Simulation summary

* CaZrSiGeO<sub>7</sub> (P1), biaxially strained by -2.4% in the (001) plane, cell otherwise fixed: HSEsol calculated bandgap 6.50 eV